* monoclinic Ti₂NbSe₆ [No. 12]: PBE+D3(BJ) mean distance from the Ti site to its 6 nearest neighbours 2.546 Å
* hexagonal WTaAs₂Cl₂ [No. 187], external pressure of 6 GPa: r²SCAN+D3(BJ) density of states within about 0.2 eV of the Fermi level 0.463 states/eV per atom